Calculations on a surface Ti atom (bonded to 8 Si, and to O of the adsorbate; level with the adsorbate-free surface's top heavy atom; one of 2 alike) beside intact adsorbed EtCOOH on bare C54-TiSi2(001) (coverage 0.64 per nm²) with r2SCAN+rVV10 (remark: the thin slab distorts; the surface is metastable, as it has a lower form; a bond of the surface opens) yield a d_min(Ti–Si) of 2.55 Å, a maximum Ti–Si bond length of 2.89 Å and a Ti(surface)-O(adsorbate) bond distance of 2.32 Å.